compound  case  functional  remark  result
conversion of adsorbed Ir(chd) into adsorbed Ir(cyclo[CH2CHCHCHCHCH]) plus adsorbed H on iridium (100)  chd: 1,3-cyclohexadiene  r2SCAN+rVV10//rev-vdW-DF2  the same calculation in rev-vdW-DF2 missed its lab check  ETS − EIS, with the adsorbed reactant as initial state 0.36 eV
Rh(100) surface reaction Rh(cod)* → Rh(cyclo[CCH2CH2CHCHCH2CH2CH])* + H*  cod: 1,5-cyclooctadiene  RPBE//rev-vdW-DF2  -  ETS − EIS, with the adsorbed reactant as initial state 0.97 eV
reaction Ru(cod)(CO)3* → Ru(cyclo[CCH2CH2CHCHCH2CH2CH])(CO)3* + H* on Ru(0001) precovered with 7.5 NH per nm²  1.59 nm² cell, cod: 1,5-cyclooctadiene  rev-vdW-DF2  this method missed its lab check on clean surfaces' barriers; it may split as it lands; the layer has a lower arrangement that the search missed; the barrier may be too high, as the path starts above the reactants' lowest state; the saddle has no imaginary mode on a rigid slab  ETS − EIS, with the adsorbed reactant as initial state 1.03 eV
the reaction HCOOH* → HCOO* + H* on Mo(321) precovered with 10.8 F per nm²  1.11 nm² cell  rev-vdW-DF2  this method missed its lab check on clean surfaces' barriers  ETS − EIS, with the adsorbed reactant as initial state 0.70 eV; transition-state energy relative to the separately adsorbed products 1.26 eV; ΔETS relative to the clean surface (gas-phase reference for both) 1.22 eV
the reaction RuCl2(CO)3* → RuCl(CO)3* + Cl* on Al/Ru-terminated RuAl(110)  -  RPBE//rev-vdW-DF2  the barrier may be too low, as DFT didn't follow the whole path; it probably has a faster way to split  ETS − EIS, with the adsorbed reactant as initial state 0.13 eV; apparent activation barrier, referenced to the gas-phase reactant -2.57 eV
reaction Cu(P(CH3)3)(acac)* → Cu(acac)* + P(CH3)3* on Al-terminated θ-CuAl2(001) precovered with 5.5 CH3 per nm²  1.83 nm² cell, acac: acetylacetonate  optB88-vdW//rev-vdW-DF2  the same calculation in rev-vdW-DF2 missed its lab check on clean surfaces' barriers; the surface itself rearranges; the layer rearranges into a higher form than its reference, and a lower one may exist; it may split as it lands; the saddle has no imaginary mode on a rigid slab; further bonds break past the saddle  ETS − EIS, with the adsorbed reactant as initial state 1.61 eV